First-principles data

Calculations on monolayer NbOClI of NbOI2 type, Cl-top and I-bottom (homogeneous polarization reversal with the lattice held fixed) with r²SCAN+rVV10 (remark: not checked against measurements) yield a switching barrier of 12.85 meV per 8-atom cell.